When tetragonal BeCuAgSnTe4 (I-4, No. 82) is calculated with LMBJ, the hole effective mass (harmonic mean over directions) is 0.266 m0. We ran HSE06 on cubic NbAl (P213, No. 198) and found that its cell volume per atom is 17.2 Å³/atom. We ran HISS+SOC on tetragonal Mg2CdHgSe4 (I-4, No. 82) and found that its calculated minimum vertical band gap is 2.349 eV. We ran SG4 on monoclinic Hg4STeSe2 (Cm, No. 8) and found that its formation energy per atom is -0.13 eV/atom. We ran HSE06 on L12 VRh3 and found that its D(E) averaged from about 0.2 eV below to about 0.2 eV above E_F is 0.384 states/eV per atom and its average Fermi velocity is 6.510 10⁵ m/s. When rhombohedral SnTl2Se2O8 (R-3m, No. 166) is calculated with WC, the formation energy per atom is -0.63 eV/atom. When monoclinic RhInBr6 (C2, No. 5) is calculated with HSE06+D3, the lowest q = 0 optical phonon frequency ν_opt (minus sign if imaginary) is 60.84 cm-1. We ran r²SCAN on cubic Pb7SnSe8 (Fm-3m, No. 225) and found that its lowest q = 0 optical phonon frequency ν_opt (minus sign if imaginary) is -42.73 cm-1. We ran WC on Ta3AlC2 MAX phase (+1.5% uniaxial strain parallel to [0001]) and found that its D(E) averaged from about 0.4 eV below to about 0.4 eV above E_F is 0.184 states/eV per atom. When monoclinic ordered Zr0.25Ti0.75Si (Cm, No. 8) is calculated with MACE-MPA-0 (machine-learned potential), the lowest q = 0 optical phonon frequency ν_opt (minus sign if imaginary) is 124.8 cm-1. We ran r²SCAN0 on BeO (P42/mnm) (+1.5% biaxial strain in the (110) plane) and found that its calculated band-gap energy is 10.11 eV. Experiment gives unstrained BeO (P63mc) a band gap of 10.6 eV. When ZrIr2Ga (I4/mmm) is calculated with PET-OMat-S (machine-learned potential) (remark: without LO-TO splitting), the maximum zone-center phonon frequency (no LO-TO splitting) is 225 cm-1.